First-principles data

- MoNb in Pm-3m, No. 221, (110) face, slab: large: r2SCAN ΔE_C* (r2SCAN) 0.76 eV, ΔE_O* (r2SCAN) -2.19 eV, r2SCAN adsorption energy of C relative to that of O 2.95 eV